Calculated properties

At the PW91 level, chalcopyrite MgSiP2 [I-42d] shows a bulk modulus B$_{0}$ of 70 GPa.
According to PET-OMat-S (machine-learned potential), ordered In$_{0.5}$Ga$_{0.25}$Al$_{0.25}$Sb [Fmm2] has a Hill shear modulus of 21.77 GPa, a VRH-averaged elastic modulus E of 55.37 GPa, a max. Γ phonon freq. (computed cell) of 289.3 cm-1 and an E − E(Pm ordering) of -0.712 meV atom⁻¹.